| Compound | System | Theory | Remark | Result |
|---|---|---|---|---|
| a-Si4N2O5 | Ge replacing Si, averaged over sites | HSE06 hybrid DFT | this method missed its lab check in oxides; a learned potential made the glass; HSE06 spreads holes too much in silica; only 1 of 6 sites gave a value | vertical (Franck–Condon) +1 → 0 transition level above the VBM 1.28 eV; +1 → 0 charge transition level below the conduction band bottom, atoms fixed in the relaxed structure of charge state +1 3.80 eV; vertical (Franck–Condon) 0 → +1 transition level above the VBM -0.83 eV; 0 → +1 charge transition level below the conduction band bottom, atoms fixed in the relaxed structure of charge state 0 5.91 eV; vertical (Franck–Condon) 0 → -1 transition level above the VBM 6.15 eV; 0 → -1 charge transition level below the conduction band bottom, atoms fixed in the relaxed structure of charge state 0 -0.45 eV |
| a-W-N-Mo (39 at.% N and 5 at.% Mo, balance W) | - | r2SCAN meta-GGA | a learned potential made the glass | constant-volume specific heat (harmonic approximation, 500 K) 0.202 J/g·K; constant-volume specific heat (harmonic approximation, 600 K) 0.207 J/g·K |
| a-SiAlZrON (20.7 at.% Si, 8.1 at.% Al, 8.1 at.% Zr, 49.1 at.% O and 13.9 at.% N) | - | r2SCAN+rVV10 | a learned potential made the glass | dielectric constant (electronic part) 3.30; static dielectric constant 9.08 |
| a-Ge-Se-Te (31 at.% Se and 22 at.% Te, balance Ge) | - | r2SCAN+rVV10 | a learned potential made the glass | constant-volume specific heat (harmonic approximation, 500 K) 0.283 J/g·K; constant-volume specific heat (harmonic approximation, 600 K) 0.285 J/g·K |
| amorphous aluminum magnesium silicon boron oxide (Al0.54Mg0.24Si0.17B0.05O1.465) | - | r2SCAN+rVV10 | a learned potential made the glass | dielectric constant (electronic part) 2.65; static dielectric constant 7.52 |
| amorphous germanium niobium bismuth oxide (Ge0.75Nb0.18Bi0.07O2.055) | - | r2SCAN+rVV10 | a learned potential made the glass; the cells have voids; this method failed its lab check; its conductivities tend to be low | diffuson thermal conductivity (Allen-Feldman) at 300 K 0.521 W m-1 K-1; thermal diffusivity coefficient at 300 K 0.283 mm²/s |
| a-As-Se-Te (35 at.% Se and 23 at.% Te, balance As) | - | r2SCAN+rVV10 | a learned potential made the glass | constant-volume specific heat (harmonic approximation, 100 K) 0.206 J/g·K; constant-volume specific heat (harmonic approximation, 150 K) 0.241 J/g·K; constant-volume specific heat (harmonic approximation, 200 K) 0.257 J/g·K; constant-volume specific heat (harmonic approximation, 250 K) 0.265 J/g·K; constant-volume specific heat (harmonic approximation, 300 K) 0.270 J/g·K; constant-volume specific heat (harmonic approximation, 400 K) 0.275 J/g·K |
| a-SiLaBON (24.3 at.% Si, 9.7 at.% La, 6.5 at.% B, 32.7 at.% O and 26.8 at.% N) | - | r2SCAN+rVV10 | a learned potential made the glass | constant-volume specific heat (harmonic approximation, 500 K) 0.662 J/g·K; constant-volume specific heat (harmonic approximation, 600 K) 0.703 J/g·K |
| amorphous W58Ir37Fe5 | - | r2SCAN meta-GGA | a learned potential made the glass; some cells are partly ordered | constant-volume specific heat (harmonic approximation, 100 K) 0.100 J/g·K; constant-volume specific heat (harmonic approximation, 150 K) 0.118 J/g·K; constant-volume specific heat (harmonic approximation, 200 K) 0.126 J/g·K; constant-volume specific heat (harmonic approximation, 250 K) 0.130 J/g·K; constant-volume specific heat (harmonic approximation, 300 K) 0.133 J/g·K; constant-volume specific heat (harmonic approximation, 400 K) 0.135 J/g·K |
| amorphous Al68Hf20Nb12 oxide | - | r2SCAN+rVV10 | a learned potential made the glass | dielectric constant (electronic part) 3.55; static dielectric constant 14.0 |
| amorphous Zr81Ta19 oxide | - | r2SCAN+rVV10 | a learned potential made the glass | density ρ 6.18 g cm⁻³ |
| a-Se-As-Ge (31 at.% As and 7 at.% Ge, balance Se) | - | r2SCAN+rVV10 | a learned potential made the glass; this method failed its lab check; its conductivities tend to be low | κ_AF(100 K) 0.128 W m-1 K-1; κ_AF(150 K) 0.137 W m-1 K-1; κ_AF(200 K) 0.141 W m-1 K-1; κ_AF(250 K) 0.143 W m-1 K-1; κ_AF(400 K) 0.145 W m-1 K-1; κ_AF(500 K) 0.146 W m-1 K-1 |
| amorphous Sb35As29S36 | - | r2SCAN+rVV10 | a learned potential made the glass; this method failed its lab check; its conductivities tend to be low | diffuson thermal conductivity (Allen-Feldman) at 300 K 0.167 W m-1 K-1; thermal diffusivity coefficient at 300 K 0.117 mm²/s |
| a-Si3N4 | Ce replacing Si, averaged over sites | r2SCAN meta-GGA | the same calculation in HSE06 failed its lab check in oxides; a learned potential made the glass | ε(+/0) − E_v 0.06 eV; ε(0/-) − E_v 1.80 eV |
| a-B:H (30 at.% H, 2.133 g/cm3) | - | r2SCAN+rVV10 | a learned potential made the glass; the glass is under strong stress; the alloy has partly unmixed; this method failed its lab check; its conductivities tend to be low | κ_AF(100 K) 0.382 W m-1 K-1; κ_AF(150 K) 0.609 W m-1 K-1; κ_AF(200 K) 0.812 W m-1 K-1; κ_AF(250 K) 0.986 W m-1 K-1; κ_AF(400 K) 1.34 W m-1 K-1; κ_AF(500 K) 1.47 W m-1 K-1 |
| a-InGaZnO4 | Re replacing In, averaged over sites | r2SCAN meta-GGA | the same calculation in HSE06 failed its lab check; a learned potential made the glass; only 1 of 6 sites gave a value | ε(0/-) − E_v 2.02 eV; ε(+/-) − E_v 2.20 eV |
| amorphous titanium zirconium niobium silicon oxide (Ti0.38Zr0.3Nb0.19Si0.13O2.095) | - | r2SCAN+rVV10 | a learned potential made the glass; this method failed its lab check; its conductivities tend to be low | diffuson thermal conductivity (Allen-Feldman) at 300 K 0.955 W m-1 K-1; thermal diffusivity coefficient at 300 K 0.397 mm²/s |
| amorphous indium germanium tungsten oxide (In0.51Ge0.29W0.2O1.945) | - | r2SCAN+rVV10 | a learned potential made the glass | density ρ 6.24 g cm⁻³ |
| amorphous Ta74La19Si7 oxide | - | r2SCAN+rVV10 | a learned potential made the glass | constant-volume specific heat (harmonic approximation, 100 K) 0.136 J/g·K; constant-volume specific heat (harmonic approximation, 150 K) 0.196 J/g·K; constant-volume specific heat (harmonic approximation, 200 K) 0.242 J/g·K; constant-volume specific heat (harmonic approximation, 250 K) 0.278 J/g·K; constant-volume specific heat (harmonic approximation, 300 K) 0.305 J/g·K; constant-volume specific heat (harmonic approximation, 400 K) 0.340 J/g·K |
| amorphous yttrium hafnium oxide (Y0.52Hf0.48O1.74) | - | r2SCAN+rVV10 | a learned potential made the glass | density ρ 7.225 g cm⁻³; elastic modulus 118.058 GPa; ⟨CN_cation⟩ 6.374; mean bond length ⟨d⟩ 2.208 Å; per-atom formation energy -3.789 eV per atom |
| amorphous titanium barium niobium oxide (Ti0.54Ba0.24Nb0.22O1.87) | - | r2SCAN with HSE06's shift | a learned potential made the glass | calculated optical band gap (Tauc) 4.295 eV; n(633 nm) 2.137 |
| amorphous In41Sn36Al23 oxide | - | r2SCAN+rVV10 | a learned potential made the glass; this method failed its lab check; its conductivities tend to be low | κ_AF(100 K) 0.419 W m-1 K-1; κ_AF(150 K) 0.563 W m-1 K-1; κ_AF(200 K) 0.666 W m-1 K-1; κ_AF(250 K) 0.738 W m-1 K-1; κ_AF(400 K) 0.854 W m-1 K-1; κ_AF(500 K) 0.889 W m-1 K-1 |
| amorphous zirconium yttrium hafnium oxide (Zr0.54Y0.32Hf0.14O1.84) | - | r2SCAN meta-GGA | a learned potential made the glass | static dielectric constant 23.886 |
| a-BAlSiCaON (17.3 at.% B, 11.5 at.% Al, 6.6 at.% Si, 5.8 at.% Ca, 52.4 at.% O and 6.5 at.% N) | - | r2SCAN with HSE06's shift | a learned potential made the glass | calculated optical band gap (Tauc) 5.886 eV; n(633 nm) 1.611 |